Calculated properties

Compound; Space group; Theory; Remark; ΔHf [eV/atom]
Sr3TiGeO7; I4mm; DFT-LDA; doubtful: it includes the strain energy of another functional's geometry; -3.17
Heusler Mn2VAl; Fm-3m; r2SCAN meta-GGA; doubtful; -0.38
UIrAl; P-62m; DFT (PBEsol); -; -0.53
TaV2C2; R-3m; r²SCAN+rVV10; doubtful: it includes the strain energy of another functional's geometry; -0.63
ScHSSe; Cmc21; rev-vdW-DF2; -; -1.19
MnFe2Co; I4/mmm; SevenNet-l3i5 (machine-learned potential); -; -0.03
MoPdTe4; P21/c; optB88-vdW; doubtful: it includes the strain energy of another functional's geometry; -0.15
Y2AsBi; P4/mmm; HSE06 hybrid DFT; -; -1.39
C8H6Cl2N2; Pca21; r²SCAN+D3(BJ); -; -0.14
La2Ru2SnSi; P4mm; HSE06 hybrid DFT; -; -0.78
C18H12N2S2; P-1; DFT-LDA; doubtful: it includes the strain energy of another functional's geometry; -0.04
TiPt3S3Se5; P3m1; optB86b-vdW; doubtful: it includes the strain energy of another functional's geometry; -0.58
V2TaGe6; C222; r²SCAN+SOC; doubtful: it includes the strain energy of another functional's geometry; -0.14
Mg3Zn3Se5Te; P3m1; SCAN; doubtful: it includes the strain energy of another functional's geometry; -1.03
RhAl2; Fm-3m; HSE06 hybrid DFT; -; -0.83
KCuPS4; I-4; PET-OMat-S (machine-learned potential); -; -0.46